Simulation summary

Task: estimate the r²SCAN result for LaCuGe (I41md).
Answer: formation energy per atom -0.71 eV per atom

Task: estimate the r²SCAN result for Ba$_{10}$CuRu$_{4}$O$_{20}$ (I4/m).
Answer: formation energy per atom -2.29 eV per atom

Q: What does r²SCAN+rVV10 give for PaZrI$_{4}$ (Cm)?
A: The formation energy per atom is -0.95 eV per atom.

Task: estimate the r²SCAN result for BaCa$_{2}$La (P4/mmm).
Answer: formation energy per atom 0.07 eV per atom

Task: estimate the r²SCAN result for Ba$_{2}$Ga$_{2}$Sn (C2/m).
Answer: formation energy per atom -0.59 eV per atom

Q: What does r²SCAN+rVV10 give for monoclinic Cs2Sm2USe6 (C2/m)?
A: The formation energy per atom is -1.90 eV per atom.

Task: estimate the r²SCAN result for Hf$_{3}$Rh$_{2}$Al$_{3}$ (P$\bar{6}$2m).
Answer: formation energy per atom -0.70 eV per atom

Task: estimate the r²SCAN result for EuBe$_{3}$O$_{4}$ (P$\bar{6}$2c).
Answer: formation energy per atom -2.97 eV per atom

Task: estimate the r²SCAN result for Cu$_{4}$Sn$_{2}$S$_{5}$ (R$\bar{3}$m).
Answer: formation energy per atom -0.29 eV per atom

Task: estimate the r²SCAN result for WRhPt$_{4}$ (Pmmm).
Answer: formation energy per atom -0.20 eV per atom

Q: What does r²SCAN give for Sr$_{3}$Pd$_{3}$Ag (Cmcm)?
A: The formation energy per atom is -0.55 eV per atom.

Q: What does r²SCAN+rVV10 give for Ag$_{2}$Mg$_{3}$I$_{8}$ (C2/m)?
A: The formation energy per atom is -0.90 eV per atom.

Q: What does r²SCAN+rVV10 give for La$_{3}$ScSe$_{6}$ (Pnnm)?
A: The formation energy per atom is -2.28 eV per atom.

Task: estimate the r²SCAN result for LaAu$_{2}$AlSi (P4/nmm).
Answer: formation energy per atom -0.80 eV per atom

Task: estimate the r²SCAN+U result for ZnTiW(PO$_{4}$)$_{3}$ (R3c).
Answer: formation energy per atom -2.43 eV per atom

Q: What does r²SCAN give for Ti$_{8}$O$_{2}$N$_{3}$ (C2/m)?
A: The formation energy per atom is -1.80 eV per atom.

Q: What does r²SCAN give for Zr$_{3}$Rh$_{2}$Cu (Cmmm)?
A: The formation energy per atom is -0.59 eV per atom.

Task: estimate the r²SCAN result for Ti2VMo5 (I4/mmm).
Answer: formation energy per atom -0.07 eV per atom

Task: estimate the r²SCAN result for NiPdPt2 (P4/mmm).
Answer: formation energy per atom -0.12 eV per atom

Task: estimate the r²SCAN+U result for Ca$_{2}$Mo$_{3}$O$_{8}$ (P6$_{3}$mc).
Answer: formation energy per atom -2.43 eV per atom

Task: estimate the r²SCAN result for V4Fe5Ga (P4/mmm).
Answer: formation energy per atom -0.07 eV per atom

Task: estimate the r²SCAN+U result for Ba$_{3}$PaV$_{2}$O$_{9}$ (Cm).
Answer: formation energy per atom -3.22 eV per atom

Q: What does r²SCAN+rVV10 give for ZnSn$_{2}$As$_{3}$ (Cc)?
A: The formation energy per atom is -0.09 eV per atom.

Q: What does r²SCAN give for Sc$_{3}$IrGa$_{3}$Sn$_{2}$ (P$\bar{6}$2m)?
A: The formation energy per atom is -0.70 eV per atom.